Crystal	Space group	System	Functional	Remark	me* [m0]
LaY2H6F3	R-3m	-	r²SCAN	-	0.36
Cd4ZnSe3S2	Cm	-	PW91	-	0.08
LiSbO2	P4mm	2D slab, 1 layer thick	rev-vdW-DF2	-	0.35
Cd2HgZn2Te5	Cm	-	r²SCAN	-	0.08
Cs5AgS3	P-62m	-	PBEsol+D3	-	0.35
Al3In2GaP3As3	Cm	-	PBEsol+D3(BJ)	-	0.10
Sn3Ge5S3Se5	Pm	-	LDA	-	0.32
B2Al2AsPSb2	R3m	-	LDA	-	0.31
Sc4In2AlGa3N10	Cm	-	PBEsol	doubtful	0.37
Ba2ZrTiO6	Amm2	-	PBEsol	-	0.66
Sc4AlGaN6	Cm	-	PBEsol	-	0.33
PbHgTe2	R3m	-	r²SCAN+D3(BJ)	-	0.28